Computed values

Bi_3 adsorbed on pristine β-Mo2N(001), minimum-energy surface-parallel geometry; DFT-PBEsol; r_min(Bi-Bi) within the cluster 3.41 angstrom; minimum distance to surface N atoms 2.58 angstrom; Σq_Bader over the cluster atoms -0.28 e; net Hirshfeld spin moment of the cluster 0.0 Bohr magnetons; energy to detach the cluster from the support with its shape held frozen (positive if bound) 8.95 eV
Bi_5/β-Si3N4(10-10) with surface NH2 and NH densities of 4.5 and 4.5 nm⁻², respectively, lowest-energy 3D or upright configuration; r2SCAN+rVV10; r_min(Bi-Bi) within the cluster 2.99 angstrom; minimum distance to surface H atoms 3.02 angstrom; Σq_Bader over the cluster atoms 0.08 e; net Hirshfeld spin moment of the cluster 0.9 Bohr magnetons; energy to detach the cluster from the support with its shape held frozen (positive if bound) 0.91 eV
Bi_4 on Mo(110)-(2×1)-O (0.5 ML, threefold hollow sites), lowest-energy 3D or upright configuration; r2SCAN+rVV10; r_min(Bi-Bi) within the cluster 2.99 angstrom; minimum distance to surface Mo atoms 2.95 angstrom; Σq_Bader over the cluster atoms 0.27 e; net Hirshfeld spin moment of the cluster 0.0 Bohr magnetons; energy to detach the cluster from the support with its shape held frozen (positive if bound) 3.50 eV